Computed values

Task: estimate the HSE06 result for barium gold germanide (BaAuGe₃) (space group I4mm).
Answer: formation energy -0.45 eV per atom

Task: estimate the LDA result for yttrium tungsten nitride (YWN₃) (space group P2₁/m) (remark: doubtful: it includes the strain energy of another functional's geometry).
Answer: formation energy -1.33 eV per atom

Task: estimate the HSE06 result for Pb2TeSe6 (space group C2/m) (remark: doubtful: it includes the strain energy of another functional's geometry).
Answer: formation energy -0.09 eV per atom

Task: estimate the TM result for ordered Hf₀.₅Zr₁.₅P (space group I4mm) (remark: doubtful: it includes the strain energy of another functional's geometry).
Answer: formation energy -1.05 eV per atom

Task: estimate the PBEsol+D3(BJ) result for ordered Mg₀.₅Cd₀.₅S (space group R3m).
Answer: formation energy -1.10 eV per atom

Task: estimate the r²SCAN result for Li2LaInTe4 (space group P2/m).
Answer: formation energy -1.10 eV per atom

Q: What does HSE06 give for HfZrNi4Al2 (space group P-6m2)?
A: The formation energy is -0.67 eV per atom.

Task: estimate the r²SCAN+SOC result for the Mo-Au compound Mo₃Au₂ (space group I4/mmm).
Answer: formation energy 0.18 eV per atom